DFT results

* monoclinic ZrO2 (space group P21/c), C on O's site next to Y on Zr's site, charge 0, spin 1/2, on the O site with 3 Zr at a mean 2.09 Å, about C1 symmetry, nucleus: Zr with 6 O at 2.09 to 2.31 Å and 1 C at 2.25 Å, 2.25 Å from the atom with the most spin: PBEsol on HSE06 geometries (remark: the isotropic part is numerically unsure by about 3 MHz; the isotropic part lacks core polarization) ⁹¹Zr isotropic hyperfine coupling constant 8.86 MHz